Simulation summary

[r2SCAN] PbSO3 (P21/m), (010) surface, 5.3 Å film: ionization potential = 6.42 eV
[HISS] Fr2RbSb (P63/mmc), (0001) surface, 18.0 Å film (remark: doubtful: this k-mesh is coarse for a metal): ionization potential = 2.04 eV
[optB88-vdW] Ca2PF (Pmmn), (010) facet, slab thickness = 10.6 Å: ionization potential = 1.83 eV
[PBEsol+SOC] Ra2LaOsO6 (Fm-3m), (110) surface, 6.1 Å film (remark: not the ground state): ionization potential = 2.74 eV